Computed values

spinel MnCr2S4; rVV10; longitudinal wave velocity v_l: 5.87 km/s; transverse acoustic velocity: 3.07 km/s; Debye temperature: 387 K